Q: What does WC give for Pd4NiAgSn2 (P4/nmm) (on the lattice of Pd4AgAuSn2)?
A: The density of states within about 0.4 eV of the Fermi level is 0.616 states/eV per atom.

Task: estimate the PET-OMat-S (machine-learned potential) result for Al$_2$CoPt$_2$ (I4/mmm, no. 139).
Answer: formation energy -0.57 eV per atom